{"compound": "MgMoO₄", "space_group": "P2₁/c", "method": "r2SCAN", "remark": "without LO-TO splitting", "highest-frequency Γ mode without LO–TO splitting [cm-1]": 1017}